First-principles data

[HSE06] YbBeF4 (P21/c): calculated least direct gap = 3.17 eV, calculated band gap with spin-orbit coupling = 2.52 eV, calculated least direct gap with spin-orbit coupling = 2.52 eV